1. clean W(110) surface, HfCl4 adsorbed on a full inhibitor layer of (3-aminopropyl)triethoxysilane (bound by APTES → SiC7H18NO2* + C2H5O*; 1.3 per nm²), less one molecule per cell,, surface cell area 1.48 nm²: transition-state theory on r2SCAN+rVV10 (remark: not checked against measurements; with estimated vibrations) activation energy of non-dissociative desorption at 250 °C (Arrhenius) 3.23 eV, log10 of the pre-exponential for desorption of the adsorbed molecule without reaction, in s⁻¹, at 250 °C 18.3, lg(k_des/s⁻¹), molecular desorption, T = 150 °C -20.1, lg(k_des/s⁻¹), molecular desorption, T = 250 °C -12.8, lg(k_des/s⁻¹), molecular desorption, T = 350 °C -7.8
2. a-HfO2 slab with 6.7 surface OH per nm², H2O adsorbed on a full inhibitor layer of iodoethane (bound by EtI → C2H5* + I*; 1.7 per nm²), surface cell area 1.19 nm²: transition-state theory on ωB97M-V//r2SCAN+rVV10 (remark: r2SCAN+rVV10 missed its lab check on layers' densities and losses; one patch of a glass that a learned potential made) activation energy of non-dissociative desorption at 250 °C (Arrhenius) 0.70 eV, lg(k_des/s⁻¹), molecular desorption, T = 150 °C 7.8, lg(k_des/s⁻¹), molecular desorption, T = 250 °C 9.4, lg(k_des/s⁻¹), molecular desorption, T = 350 °C 10.5, lg(k_des/s⁻¹), molecular desorption, T = 450 °C 11.2
3. bare Ru(0001), H2O adsorbed on a full inhibitor layer of butanoic acid (bound by nPrCOOH → C4H7O2* + ½ H2; 6.3 per nm²), 1.57 nm² cell: transition-state theory on rev-vdW-DF2//r2SCAN+rVV10 (remark: r2SCAN+rVV10 missed its lab check on layers' densities and losses; includes a rearrangement of the surface) activation energy of non-dissociative desorption at 250 °C (Arrhenius) 0.69 eV, lg(k_des/s⁻¹), molecular desorption, T = 150 °C 9.0, lg(k_des/s⁻¹), molecular desorption, T = 250 °C 10.6, lg(k_des/s⁻¹), molecular desorption, T = 350 °C 11.7, lg(k_des/s⁻¹), molecular desorption, T = 450 °C 12.4
4. clean (100) surface of TiN, bis(acetylacetonato)dicarbonylruthenium adsorbed on a full inhibitor layer of bis(dimethylamino)dimethylsilane (bound by SiMe2(NMe2)2 → SiC4H12N* + C2H6N*; 1.1 per nm²), surface cell area 1.78 nm²: transition-state theory on optB88-vdW//r2SCAN+rVV10 (remark: not checked against measurements; with estimated vibrations) activation energy of non-dissociative desorption at 250 °C (Arrhenius) 1.34 eV, lg(k_des/s⁻¹), molecular desorption, T = 150 °C 6.1, lg(k_des/s⁻¹), molecular desorption, T = 250 °C 9.2, lg(k_des/s⁻¹), molecular desorption, T = 350 °C 11.3